Computed values

- Ag2SnS2Se (Cmc21), (100) face, film 12.2 angstroms in thickness: HSE06 hybrid DFT E_surf 0.12 J/m2
- Ca2Ir2GaSi (P4mm), neutral Ir-on-Ca antisite (8-fold site), 24-atom cell, from the pure elements: HSE06 hybrid DFT (remark: doubtful: it includes the strain energy of another functional's geometry) formation energy E_f 2.46 eV
- Ni2SeS3, neutral Ni vacancy (next to 6 S) in a sheet, 36-atom cell: r2SCAN meta-GGA calculated widest band gap in the vicinity of the Fermi level 0.382 eV, calculated HOMO-LUMO energy gap ΔEHL 0.382 eV
- HfZrAsP (P-3m1), (11-20) surface, 5.5 Å film: rev-vdW-DF2 (remark: doubtful: it includes the strain energy of another functional's geometry) E_surf 1.91 J/m2
- MgPb2SSe2 (Imm2), In substituting for Pb (site 2 of 2), 25% In: HSE06 hybrid DFT calculated widest band gap in the vicinity of the Fermi level 0.517 eV, calculated HOMO-LUMO energy gap ΔEHL 0.000 eV
- TaPt2S2Se4 (P3m1), neutral Ta-on-Pt antisite defect (next to 3 S and 3 Se), vs. pure elements, 36 atoms/cell: vdW-DF-cx (remark: doubtful: it includes the strain energy of another functional's geometry) formation energy E_f -1.03 eV
- Pd2ZnIn (P4/mmm), Hg on the In site, 1/8 substitution: HSE06 hybrid DFT density of states N(E) averaged over approximately EF ± 0.4 eV 0.310 states/eV per atom
- Sr6Ru3O14 (P3): DFT (PBEsol) (remark: not the ground state; doubtful: two programs disagree under PBEsol) density of states N(E) averaged over approximately EF ± 0.4 eV 0.365 states/eV per atom, spin polarization near the Fermi level -29.98 %
- Cu2B2S3Se (C2), Pd substituting for Cu, 1 in 8: r2SCAN meta-GGA cell parameter a 10.39 Å, b lattice parameter 5.040 Å, lattice parameter c 5.186 Å, mean dopant-site bond length (CN = 4) 2.377 Å, change in average atomic volume 0.983 %
- In4S3Se3 (Cm), neutral vacant In site (site 4 of 4), cell size N_atoms = 30: HSE06 hybrid DFT average outward displacement of the defect's nearest neighbors -0.440 Å, maximum atomic displacement in the host lattice 2.009 Å
- Zn3STe2 (Cc): HSE06 hybrid DFT calculated band gap Eg 2.21 eV
- hexagonal Laves phase TaV2, (10-10) face, film 4.4 angstroms in thickness: HSE06 hybrid DFT density of states N(E) averaged over approximately EF ± 0.2 eV 0.744 states/eV per atom
- SrMgAg2Ga2 (P-3m1), (10-10) face, film 11.6 angstroms in thickness: mTASK work function Φ 3.73 eV
- TaVW4 (P4/mmm), neutral Ta-on-W antisite (next to 4 Ta, 1 V and 9 W), 24-atom cell: r2SCAN meta-GGA average outward displacement of the defect's nearest neighbors 0.011 Å, maximum atomic displacement in the host lattice 0.021 Å
- LaAgOSe (P4/nmm), (100) surface, 6.1 Å film: DFT (PBEsol) E_surf 0.92 J/m2
- SrMg5Pd2 (Immm): SevenNet-0 (machine-learned potential) cell volume per atom 23.1 A^3/atom
- CaAlSi (I41md), (100) surface, 6.3 Å film: DFT (PBEsol) nearest-neighbor distance averaged over all atoms 2.657 Å, slab thickness d between the centres of the outermost atoms 4.623 Å, min. internuclear distance 2.417 Å
- Sc2CoGa (Fm-3m): r2SCAN meta-GGA (remark: not the ground state; doubtful) highest spin moment of any atom 1.604 Bohr magnetons
- Ti2Ni (Fd-3m), Lu on the Ti site (14-fold site), 1/16 substitution: HSE06 hybrid DFT density of states N(E) averaged over approximately EF ± 0.4 eV 0.639 states/eV per atom
- CrCo2Ga (Fm-3m), Ge on the Ga site, 1/8 substitution: DFT (PBEsol) energy of substitution -0.14 eV
- AlTiSiN (P63mc), (10-10) face, film 7.4 angstroms in thickness: DFT (PBEsol) (remark: doubtful: a label or description may not fit the structure that was computed) work function Φ 3.85 eV
- Ti5NbAl2C4 (P-3m1): DFT (PBEsol) heat of formation -0.82 eV/atom
- Ti3MoRh2 (P4/mmm), (110) face, film 6.6 angstroms in thickness: vdW-DF3-opt1 (remark: doubtful: it includes the strain energy of another functional's geometry) E_surf 2.42 J/m2
- TiSb4 (Cmmm): DFT (PBEsol) density of states N(E) averaged over approximately EF ± 0.4 eV 0.739 states/eV per atom, maximum zone-centre vibrational frequency of the computational cell 203.7 1/cm
- Rb4SSe (P4/mmm), (101) face, film 4.5 angstroms in thickness: HSE06 hybrid DFT IP 3.36 eV
- Ga6P5As (P31m), (10-10) face, film 5.8 angstroms in thickness: HSE06 hybrid DFT calculated minimum direct band gap 2.131 eV
- half-Heusler TiPtGe (F-43m), La substituting for Ti, 1 in 8: mBEEF (remark: doubtful: the moment doesn't fit the electron count, so bands are partly filled on this k-mesh) total magnetic moment per cell 0.788 Bohr magnetons, highest spin moment of any atom 0.090 Bohr magnetons
- SrCuMnSe3 (P21/m): r2SCAN meta-GGA cell parameter a 8.113 Å, b lattice parameter 3.977 Å, lattice parameter c 8.787 Å
- TaSn2S4Se2 (C2/m), 2D sheet, 2-layer: r2SCAN+D3(BJ)-ATM work function Φ 5.44 eV
- ScZrRuIr (F-43m): OFR2 (remark: doubtful) Fermi-surface average of vF 3.676 10⁵ m/s
- YInSnBr6 (P312): SOGGA (remark: doubtful: it includes the strain energy of another functional's geometry) heat of formation -1.34 eV/atom
- Ta3W2Mo (P4/mmm): MACE-MPA-0 (machine-learned potential) c44 65.18 GPa, polycrystalline Poisson's ratio ν (Hill average) 0.361, longitudinal sound speed in the polycrystalline material 4.979 km s⁻¹, isotropic aggregate VS 2.323 km s⁻¹, Debye temperature (elastic) 302.7 K